- BiSiTe3 (R-3, rhombohedral): r2SCAN+rVV10 heat of formation -0.22 eV per atom
- MnNi2F6 (P4_2/mnm, tetragonal): PBE+U largest local moment 4.27 μ_B, volume magnetization μ0M 0.00 T, energy of the lowest non-ferromagnetic order relative to the ferromagnetic state -19 meV per magnetic atom
- CrSb3O6 (R3m, rhombohedral): r2SCAN+U mean atomic volume 18.7 Å³ per atom
- AlCuCoSc (F-43m, cubic): r²SCAN largest local moment 1.56 μ_B, volume magnetization μ0M 0.00 T, absolute DOS spin polarization at EF 0.0 %, energy of the lowest non-ferromagnetic order relative to the ferromagnetic state -41.5 meV per magnetic atom